Computed values

HSE06 gives the (011) surface of La<sub>2</sub>ZrS<sub>5</sub> (space group Pnma) (top layer La, then S, from the bulk band edges) an ionization energy of 4.71 eV.
r2SCAN+rVV10 predicts that the (100) surface of Ba3AlAs3 (space group Cmce) (ending in 2 Ba over 2 As, from the bulk band edges) has an ionization energy of 3.06 eV.
HSE06 predicts that the (101) surface of Hf<sub>3</sub>SiO<sub>8</sub> (space group I-42m) (top layer O, then Hf and O, from the bulk band edges) has an ionization energy of 7.64 eV.
HSE06 gives the (001) surface of MgHgSn2As4 (space group I-4) (ending in half a plane of As over HgSn, from the bulk band edges) an ionization energy of 5.19 eV.
HSE06 gives the (210) surface of ZnBe<sub>3</sub>Te<sub>4</sub> (space group P-43m) (top layer a half layer of Be, then Te, from the bulk band edges) an ionization energy of 5.74 eV.
r2SCAN+rVV10 gives the (101) surface of ZrSeS<sub>2</sub> (space group P2<sub>1</sub>/m) (top layer S, then Se, from the bulk band edges) an ionization energy of 5.48 eV.
HSE06 predicts that the (010) surface of MgAlON (space group Pca2<sub>1</sub>) (top layer MgO, then AlN, from the bulk band edges) has an ionization energy of 4.82 eV.
r²SCAN gives the (01-11) surface plane of β-ThNa2F6 (terminated by a half-occupied layer of F over F and F, from the bulk band edges) an ionization energy of 9.60 eV.
HSE06 predicts that the (101) surface of LaAgTiO4 (space group P4/nmm) (ending in O over La, from the bulk band edges) has an ionization energy of 6.32 eV.
HSE06 predicts that the (110) surface of Rb<sub>2</sub>PtAs<sub>2</sub> (space group Cmcm) (top layer Rb, then As and Rb, from the bulk band edges) (remark: The ionisation energy lies outside the usual range, so it may be wrong) has an ionization energy of 1.97 eV.
HSE06 gives the (011) surface of CuAlTeS (space group I2<sub>1</sub>2<sub>1</sub>2<sub>1</sub>) (top layer S, then Al, from the bulk band edges) an ionization energy of 6.06 eV.
r²SCAN gives the (001) surface of NdPS (space group Pnma) (ending in S over S and Nd, from the bulk band edges) (remark: 4f levels left out) an ionization energy of 5.48 eV.